r²SCAN with HSE06 band edges run on rutile TiO2 [P42/mnm], Cr on Ti's site (remark: this method missed its lab check) finished: highest stable charge = 2 e, lowest stable charge = -1 e